## monoclinic Cu5RuO4 (space group C2/m)
r²SCAN results
enthalpy of formation: -0.57 eV/atom

## monoclinic CaSeO4 (space group P2/c)
DD-r²SCANH with spin-orbit coupling results
theoretical electronic band gap: 4.50 eV